- rhombohedral Al2As2Ca (R-3m): r²SCAN+rVV10 density 3.51 g/cm3, formation energy ΔE_cp relative to the most competing phases 34 meV atom⁻¹, cohesive energy 3.98 eV per atom